{"compound": "In3Ti4Hf2", "space_group": "C2/m", "method": "DFT-r2SCAN", "shortest interatomic contact [angstrom]": 2.843}
{"compound": "Ga5Rh2", "space_group": "C2/c", "method": "DFT-PBEsol", "shortest interatomic contact [angstrom]": 2.453}
{"compound": "Ga4Pt2Y3", "space_group": "C2/m", "method": "DFT-r2SCAN", "shortest interatomic contact [angstrom]": 2.555}
{"compound": "Al3Ru5Ti2", "space_group": "P2/m", "method": "DFT-r2SCAN", "shortest interatomic contact [angstrom]": 2.593}
{"compound": "Sc5CO5", "space_group": "C2/m", "method": "DFT-r2SCAN", "shortest interatomic contact [angstrom]": 2.113}
{"compound": "Al3Cu4Ir3", "space_group": "P2/m", "method": "DFT-r2SCAN", "shortest interatomic contact [angstrom]": 2.488}
{"compound": "Ta4CN", "space_group": "C2/m", "method": "DFT-r2SCAN", "shortest interatomic contact [angstrom]": 2.175}
{"compound": "Co2Ag3Al3", "space_group": "Cm", "method": "DFT-PBEsol", "shortest interatomic contact [angstrom]": 2.412}
{"compound": "InZnGeAs3", "space_group": "Cm", "method": "DFT-r2SCAN", "shortest interatomic contact [angstrom]": 2.414}
{"compound": "CaYAgS3", "space_group": "P21/m", "method": "DFT-HSE06", "shortest interatomic contact [angstrom]": 2.492}
{"compound": "BiSrBS4", "space_group": "C2/m", "method": "DFT-r2SCAN", "shortest interatomic contact [angstrom]": 1.797}
{"compound": "Ni4PtFe2", "space_group": "Cm", "method": "DFT-r2SCAN", "shortest interatomic contact [angstrom]": 2.444}
{"compound": "InAgSTe", "space_group": "Cc", "method": "DFT-HSE06", "shortest interatomic contact [angstrom]": 2.500}
{"compound": "LaSbP2", "space_group": "Cm", "system": "(010)-oriented surface, 4.0 Å film", "method": "DFT-r2SCAN", "remark": "doubtful: the cells may differ in a second way, such as a distortion that only some of them made, so their differences needn't come from the stated change", "shortest interatomic contact [angstrom]": 2.449}
{"compound": "Ba2N2At", "space_group": "C2/c", "method": "DFT-r2SCAN", "shortest interatomic contact [angstrom]": 1.286}
{"compound": "LaLi2NaP2", "space_group": "P-3m1", "system": "(10-10)-oriented surface, 11.1 Å film", "method": "DFT-HSE06", "remark": "doubtful: two programs disagree under PBEsol", "shortest interatomic contact [angstrom]": 2.369}